Simulation summary

InAl2NP2 (space group Imm2), (100) surface, 3.8 Å film
functional: LDA
electron affinity (EA): 3.68 eV

At$_2$Br (space group C2, #5), isolated sheet, 4 layers
functional: TASK
electron affinity (EA): 4.89 eV

In$_3$Al$_2$N$_3$P$_2$(010) (space group Cm, #8), 5.4 Å film
functional: HSEsol
electron affinity (EA): 4.17 eV

SrPS$_4$(001) (space group P-1, #2), 14.9 Å film
functional: HSE12
electron affinity (EA): 3.02 eV

In2Ga3As3Sb2 (space group Imm2), (100) surface, 4.2 Å film
functional: LDA
electron affinity (EA): 3.92 eV

francium rubidium bromide (FrRb$_2$Br$_3$) (space group P-3m1, #164), (10-10) surface, 8.6 Å film
functional: r²SCAN
electron affinity (EA): 1.45 eV

α-NaAlH$_4$(101), 4.5 Å film
functional: HISS
electron affinity (EA): 1.20 eV

β-AgGaO$_2$(100), 8.2 Å film
functional: SCAN+rVV10
electron affinity (EA): 5.21 eV

ZrSe$_2$I$_2$, As-for-Se substitution (site 1 of 2) in a sheet, 1 in 12
functional: HSE
electron affinity (EA): 4.76 eV

silver bismuth fluoride (AgBiF$_4$) (space group P4/mmm, #123), (101) surface, 13.0 Å film
functional: vdW-DF3-opt2
electron affinity (EA): 4.50 eV

CrClBr$_2$ (space group C2/m, #12), isolated sheet, 2 layers
functional: LAK
electron affinity (EA): 4.81 eV

lithium strontium arsenide (LiSrAs) (space group Pnma, #62), (010) surface, 9.0 Å film
functional: r²SCAN
electron affinity (EA): 1.80 eV